Simulation summary

Task: estimate the DFT-r2SCAN result for a Zn₂PtHf(110) slab (space group Cmcm, No. 63).
Answer: specific surface energy 1.5 J/m2

Q: What does DFT-r2SCAN give for a Bi₄InPd₁₅(113) slab (space group P4/mmm, No. 123)?
A: The specific surface energy is 1.1 J/m2.